Calculated properties

a free-standing (100) film of 8 cation layers cut from tetragonal (P42/nmc) Hf0.5Zr0.5O2, indexed on a 3.6 × 3.6 × 5.2 Å cell, Hf and Zr in alternate planes, with 3 × (O added as a peroxide) on each face per 37 Å² cell
functional: r²SCAN+rVV10
remark: not checked against measurements; it may have no barrier to the lower form; only metastable
average bond length d_avg in cation layer 1 counted from the side where the vacuum level is higher: 2.115 angstrom
average bond length d_avg in cation layer 2 counted from the side where the vacuum level is higher: 2.168 angstrom
average bond length d_avg in cation layer 3 counted from the side where the vacuum level is higher: 2.161 angstrom
average bond length d_avg in cation layer 4 counted from the side where the vacuum level is higher: 2.159 angstrom
average bond length d_avg in cation layer 5 counted from the side where the vacuum level is higher: 2.157 angstrom
average bond length d_avg in cation layer 6 counted from the side where the vacuum level is higher: 2.178 angstrom